amorphous SiO2 with a surface OH density of 4.1 nm⁻², band of the C-H stretch of CH3 bonded to C (one mode per cell) at the reacting site before the step O-H* + O-Hf(NEtMe)3* → (O)2Hf(NEtMe)2* + HNEtMe (earlier: Hf(NEtMe)4 binds at O-H and loses NEtMe as HNEtMe), slab model with a cell area of 1.5 nm² by GGA-PBEsol (remark: not checked against measurements; one small patch, and a learned potential made the glass; rough, from few k-points) -> in-plane IR intensity per cell (x + y) 1.6 km/mol
low-density a-InGaZnO4 model with ρ = 4.75 g·cm⁻³, O atom (bonded to 2 Ga and 2 Zn; 2.82 Å from the defect) at an O vacancy holding one H (charge -1; as H on metal; the missing O was bonded to 1 In, 1 Ga and 1 Zn; nearest metals In at 2.0 Å, Zn at 2.0 Å, Ga at 2.0 Å, Ga at 3.0 Å and Zn at 3.7 Å) by r²SCAN (remark: such values missed their lab check; a learned potential made the glass; it may ionize in a larger cell; metals trap two of the electrons, and in HSE06 such forms are almost never as stable as charge +1) -> ¹⁷O QCC (C_Q) -2.83 MHz, quadrupole asymmetry parameter η 0.87
amorphous Si3N4 with 4.3 NH2 and 4.3 NH per nm², carrying the product of RuO4 → RuO4* (with new covalent bonds), H2 adsorbed, 1.16 nm² cell by transition-state theory on HSE06-D3(BJ)//r2SCAN+rVV10 (remark: not checked against measurements; one patch of a glass that a learned potential made; the precursor's own reaction is doubtful; the slab has a lower form) -> Arrhenius E_a for molecular desorption at 250 °C 0.01 eV, log10 of the molecular desorption rate constant in s⁻¹ at 150 °C 12.8, log10 of the molecular desorption rate constant in s⁻¹ at 250 °C 12.8, log10 of the molecular desorption rate constant in s⁻¹ at 350 °C 12.8, log10 of the molecular desorption rate constant in s⁻¹ at 450 °C 12.8
attack of aqueous NH3 on SiH(SiH3)2–H (molecular model of Si) with Si–H bond rupture, reactants plus 3 explicit H2O, etchant conc. 1 M, direct non-adduct route by ωB97M-V/SMD//B3LYP-D4 (remark: this method missed its lab check) -> relative electronic energy of the pre-reactive complex (separated reactants set to zero) -21.2 kJ mol⁻¹, ΔE_el(INT, bond cleaved, new group on the central atom) vs. separated reactants 108.5 kJ mol⁻¹, electronic energy change from the isolated reactants to transition state 2 (hydrogen transfer) 111.9 kJ mol⁻¹, ΔE_elec of the product complex vs. separated reactants -8.2 kJ mol⁻¹
reaction dmpd* → CH3C(CH2)CHC(CH2)CH2* + H* on Ru(10-15), dmpd: 2,4-dimethylpentadienyl by RPBE//rev-vdW-DF2 -> forward activation barrier from the adsorbed reactant 0.90 eV
clean TiN(100), reaction [C6H5N]H* + Hf(NMe2)4 → [C6H5N]Hf(NMe2)3* + HNMe2 (Hf(NMe2)4 = tetrakis(dimethylamido)hafnium) at a full inhibitor layer of aniline (bound by aniline → C6H6N* + ½ H2; 4.5 per nm²), less one molecule per cell,, surface cell area 1.78 nm², p = 10 Pa by transition-state theory on rev-vdW-DF2//r2SCAN+rVV10 (remark: not checked against measurements; from a constrained structure, not a true saddle; with estimated vibrations) -> Arrhenius activation energy of the reaction from the adsorbed state at 250 °C 1.50 eV, log10 of the rate constant from the adsorbed state in s⁻¹ at 250 °C -6.6, log10(k_rev/s⁻¹) at 250 °C 13.0, log10 of the probability of reaction per gas-surface collision at 250 °C -21.2
H-terminated Si(100)-(2×1) (one H per dimer atom) after addition of 1.7 HF per nm², recoil ejection of SiF2 from the surface, entire SiF2 fragment knocked perpendicularly away from the surface, initially held by 2 Si–Si bonds with its Si atom 1.38 Å lower than the highest atom, lateral cell area 1.18 nm², 0 K by r2SCAN+rVV10 on r2SCAN geometries (remark: the same calculation in r2SCAN missed its lab check on differences between elements' cohesive energies) -> frozen-fragment dissociation energy for loss of neutral SiF2 3.88 eV
HfO2(-111) (monoclinic, hydroxylated, 2.3 terminal OH nm⁻² + 2.3 bridging OH nm⁻²), C atom (in C9H17HfN2O3; bonded to H, 2 C and Hf; C-C 1.42 to 1.52 Å, C-Hf 2.43 Å; one of 2 alike) of the adsorbed product of the step O-Hf(C5H5)(NMe2)2* + O3 → O-Hf(NMe2)2(C5H5O3)* (earlier: HfCp(NMe2)3 binds at O-H and loses NMe2 as HNMe2), areal coverage of 0.76 per square nanometer by r2SCAN+rVV10 (remark: the product may have lower forms) -> internuclear distance of the carbon-hydrogen bond 1.08 Å, perpendicular height above the outermost heavy atom of the adsorbate-free substrate 3.2 Å
CHCHCHC on a C54 TiSi2(131) surface terminated by both Si and Ti atoms (indexed with a < b < c) by rev-vdW-DF2 -> Bader charge on the adsorbate (net) -2.83 e, Δφ on adsorption at 1.11 nm² per adsorbate -0.24 eV, highest harmonic wavenumber of the adsorbate 3080 1/cm
lithium niobate in R3c, #161, LiNbO3 structure, sheared on the (01-12) plane in the [0-111] direction, all other stresses zero by RPBE (remark: the same calculation in r2SCAN missed its lab check) -> ideal shear strength (first maximum of the true stress) 5.34 GPa
dissociative electron capture by gaseous C2F5COF to give CF3CF2CO⁻ and atomic fluorine, parent molecule: pentafluoropropionyl fluoride by ωB97M-V//ωB97X-D3(BJ) (remark: not checked against measurements) -> thermochemical threshold at 0 K 3.29 eV
thermal ALD of Mo on Mo(110) from Mo(N(CH3)2)4, then HI, then H2, doses: 10 Pa for 2 s then 100 Pa for 10 s then 100 Pa for 10 s, with 5 s purges by a mean-field microkinetic model on RPBE//rev-vdW-DF2 (worse than guessing on published processes) (remark: this model missed its lab check; the model has no sink for the precursor's carbon, so any that stays limits growth; saturation is unsure, as dense layers rebuild the surface; no growth of Mo, with solid Mo2C favoured; that may be false, as this functional puts deposition too far uphill) -> net Mo GPC at 100 °C 0.00 atoms/nm², net Mo GPC at 200 °C 0.00 atoms/nm², net Mo GPC at 300 °C 0.00 atoms/nm², net Mo GPC at 400 °C 0.00 atoms/nm²
adsorbed Ag monomer on two Ag monolayers grown pseudomorphically on W(110) by r2SCAN+rVV10 (remark: not checked against measurements; a lower route may have been missed; probably depends on the cell's size; the added element's arrangement is assumed) -> ΔE_hop, easy direction 0.251 eV